[HSE06-D3(BJ)//r²SCAN+rVV10] β-Si3N4(0001) (NH2: 6.0/nm², NH: 6.0/nm²), reaction B-N-H* + Ti(NMe2)4 → B-N-Ti(NMe2)3* + HNMe2 (next cycle's ligand exchange; following N-H* + BCl3 → N-BCl2* + HCl and then N-BCl2* + NH3 → N-BCl(NH2)* + HCl and then N-BCl(NH2)* + NH3 → N-B(NH2)2* + HCl; the grafted B is bonded to one NH of the surface), lateral cell size 1.50 nm² (remark: r2SCAN+rVV10 missed its lab check on barriers): energy barrier relative to the adsorbed reactants = 0.68 eV, transition-state energy relative to the separated reactants = -0.09 eV, backward activation energy from the adsorbed product complex = 0.94 eV, overall activation energy (maximum energy increase from any state to any later state, including desorption) = 0.68 eV